DFT (r2SCAN) gives Nb substituting for Ga (site 2 of 2) in beta-Ga2Se3 [Cc] (1 in 12) a substitution energy E$_{sub}$ of 0.98 eV. DFT-PBEsol predicts that a neutral missing platinum atom (v$_{Pt}$) (site 3 of 3) in orthorhombic La$_{2}$YPt$_{4}$Ga$_{3}$ [C222] (30-atom supercell, referenced to the pure elements) has an E$_{f}$ of 2.40 eV.